Simulation summary

Compound & Symmetry & System & Method & Remark & μ$_e$ in the photodiode [cm²/Vs] & Hole drift mobility in the photodiode [cm²/Vs] \\
\hline
ordered GeTe$_{0.5}$Se$_{0.5}$ & R3m & wavelength: 670, thickness: 2500, diameter: 30, bias: 5, gap: HSE06, bands: semilocal & AMSET (on r2SCAN's bands) & - & 300.0 & 173.7 \\
ZnGeSe$_3$ & C222$_1$ & wavelength: 470, thickness: 500, diameter: 20, bias: 1.2, gap: HSE06, bands: semilocal & AMSET (on r2SCAN's bands) & - & 65.3 & 30.9 \\
Cu$_2$Se & P2$_1$/c & wavelength: 980, thickness: 1500, diameter: 20, bias: 2, gap: HSE06, bands: hse06 & AMSET (on HSE06's bands) & - & 106.9 & 121.6 \\
Al4As2S3 & Cc & wavelength: 266, thickness: 1200, diameter: 40, bias: 3, gap: HSE06, bands: semilocal & AMSET (on r2SCAN's bands) & - & 147.0 & 15.5 \\
Sr$_2$LaAlGe$_2$O$_9$ & C2/c & - & AMSET (on r2SCAN's bands) & - & 27.7 & 0.5 \\
Tl$_4$Ge$_8$S$_3$ & R$\bar{3}$m & - & AMSET (on HSE06's bands) & - & 523.8 & 33.3 \\
As$_2$TeO$_8$ & Cc & wavelength: 266, thickness: 1200, diameter: 40, bias: 3, gap: HSE06, bands: semilocal & AMSET (on r2SCAN's bands) & - & 67.7 & 1.9 \\
Cd4SeS3 & P-43m & wavelength: 405, thickness: 500, diameter: 20, bias: 1.2, gap: HSE06, bands: semilocal, shift: 0.51 & AMSET (on r2SCAN's bands) & with an input set by hand & 332.9 & 20.6 \\
CsGa5Sb6 & Pnn2 & wavelength: 670, thickness: 2000, diameter: 20, bias: 3, gap: HSE06, bands: semilocal & AMSET (on r2SCAN's bands) & - & 143.7 & 45.2 \\
chalcopyrite CdSiSb$_2$ & - & wavelength: 850, thickness: 800, diameter: 10, bias: 2.8, gap: HSE06, bands: hse06 & AMSET (on HSE06's bands) & - & 7828.8 & 953.0 \\
CsZnInAs$_2$ & I$\bar{4}$m2 & - & AMSET (on HSE06's bands) & - & 66.5 & 20.0 \\
PbTh$_3$O$_8$ & P4/nbm & wavelength: 248, thickness: 2000, diameter: 80, bias: 5, gap: HSE06, bands: semilocal & AMSET (on r2SCAN's bands) & - & 22.4 & 3.6 \\
orpiment (As2S3) & P21/c & - & AMSET (on r2SCAN's bands) & - & 15.5 & 22.0 \\
chalcopyrite CuBSe$_2$ & I$\bar{4}$2d & wavelength: 355, thickness: 2000, diameter: 80, bias: 5, gap: HSE06, bands: semilocal & AMSET (on r2SCAN's bands) & - & 486.0 & 386.1 \\
MgAl$_2$SnAs$_4$ & I$\bar{4}$ & wavelength: 670, thickness: 2500, diameter: 30, bias: 5, gap: HSE06, bands: semilocal & AMSET (on r2SCAN's bands) & - & 900.8 & 132.3 \\
SrCd(CN$_2$)$_2$ & R$\bar{3}$m & wavelength: 248, thickness: 2000, diameter: 50, bias: 3, gap: HSE06, bands: semilocal & AMSET (on r2SCAN's bands) & - & 14.6 & 5.5 \\
alpha-GeSe & Pnma & wavelength: 670, thickness: 2500, diameter: 30, bias: 5, gap: HSE06, bands: semilocal & AMSET (on r2SCAN's bands) & - & 157.7 & 29.6 \\
ordered Hg$_{0.8}$Zn$_{0.2}$Br$_2$ & R$\bar{3}$m & wavelength: 355, thickness: 2000, diameter: 50, bias: 3, gap: HSE06, bands: semilocal, shift: 0.22 & AMSET (on r2SCAN's bands) & with an input set by hand & 27.8 & 4.4 \\
CaSn$_2$S$_2$ & P$\bar{3}$m1 & wavelength: 980, thickness: 1500, diameter: 20, bias: 2, gap: HSE06, bands: hse06 & AMSET (on HSE06's bands) & - & 706.9 & 436.2 \\
Hg$_{13}$Cd$_2$As$_8$Cl$_{12}$ & P2$_1$/c & - & AMSET (on r2SCAN's bands) & - & 8.1 & 4.9 \\
RbNbS2 & P-6m2 & wavelength: 780, thickness: 1500, diameter: 20, bias: 2, gap: HSE06, bands: hse06 & AMSET (on HSE06's bands) & - & 104.6 & 145.0 \\
BaGe2PN5 & P212121 & wavelength: 205, thickness: 2000, diameter: 50, bias: 3, gap: HSE06, bands: semilocal & AMSET (on r2SCAN's bands) & - & 92.1 & 10.3 \\
ordered Hg$_{0.5}$Cd$_{0.5}$Br$_2$ & R$\bar{3}$m & wavelength: 355, thickness: 2000, diameter: 50, bias: 3, gap: HSE06, bands: semilocal & AMSET (on r2SCAN's bands) & - & 28.9 & 3.7 \\
CdGeSe3 & C222 & wavelength: 470, thickness: 500, diameter: 20, bias: 1.2, gap: HSE06, bands: semilocal & AMSET (on r2SCAN's bands) & - & 145.7 & 11.3 \\